{"formula": "V3NaO6", "sg": "Cmcm, No. 63", "xc": "r2SCAN+U", "mass per unit volume [g/cm^3]": 3.56}